Computed values

compound, space group, system, functional, remark, result
monoclinic AgCdS2Tl, "P2/c, monoclinic", -, PET-MAD-S 1.6 (machine-learned potential), -, bulk modulus K 21 GPa
tetragonal As2PtU, "P4/nmm, tetragonal", -, HSE, doubtful: it includes the strain energy of another functional's geometry, ΔHf -0.94 eV/atom
NaRhS2, P-3m1, -, r2SCAN-L, -, ΔHf -0.93 eV/atom
rhombohedral Cu2LaNi, "R3m, rhombohedral", -, WC, doubtful: it includes the strain energy of another functional's geometry, ΔHf -0.19 eV/atom
orthorhombic C2Cl4N3P, "Cmcm, orthorhombic", at 1 GPa, evGW0@r2SCAN, -, theoretical minimum direct band gap 6.486 eV
orthorhombic GaInN2, "Pmc21, orthorhombic", -, PET-OMAD-S (machine-learned potential), -, ΔHf -0.29 eV/atom
tetragonal CsPSr, "P4/nmm, tetragonal", at the lattice parameters of CsCaP, r²SCAN, -, Hill shear modulus 11.25 GPa; modulus of elasticity (Hill average) 30.11 GPa; c11 50.34 GPa; c12 19.48 GPa; c13 22.50 GPa
MgHgSe2, Cm, -, GGA-PBEsol, -, V/N 27.5 Å³/atom
trigonal OZn, "P3m1, trigonal", under uniaxial strain of +1.2% in the [11-20] direction, PET-MAD-S 1.6 (machine-learned potential), -, strain energy 0.646 meV atom⁻¹; uniaxial normal stress (compression negative) 1.374 GPa
tetragonal Ag2Ta3, "I4/mmm, tetragonal", -, EAM (force field), doubtful: it relaxed to a cell whose proportions differ from the given one's by over 8%, V/N 18.3 Å³/atom
cubic CGaTi3, "Pm-3m, cubic", "(001) biaxial strain, ε = +1.5%", r²SCAN, -, theoretical bandgap energy 0.00 eV
In4SiO8, C2/m, at 4 GPa, r²SCAN, -, average electron effective mass 0.25 m0
hexagonal BrHOPb, "P63mc, hexagonal", -, GGA-PBEsol, -, hole effective mass mh* harmonically averaged over directions 1.718 m0; Hill shear modulus 11.97 GPa; modulus of elasticity (Hill average) 32.74 GPa; c11 56.23 GPa; c12 35.65 GPa
orthorhombic BiSc2Se, "Pmmn, orthorhombic", -, PET-MAD-S 1.6 (machine-learned potential), without LO-TO splitting, highest-frequency Γ mode without LO–TO splitting 240 cm-1
monoclinic GeS2Se2Sn, "Cm, monoclinic", -, vdW-DF, doubtful, hole effective mass mh* harmonically averaged over directions 0.580 m0
tetragonal CdNi2Ta, "P4/mmm, tetragonal", -, MS2, -, density of states within about 0.2 eV of the Fermi energy 0.460 states/eV per atom; average vF 4.384 10⁵ m/s